cubic Ni3B7O13Cl boracite by r²SCAN+U => minimum B–O interatomic distance 1.43 Å, minimum Ni–O interatomic distance 2.01 Å, minimum Ni–Cl interatomic distance 3.00 Å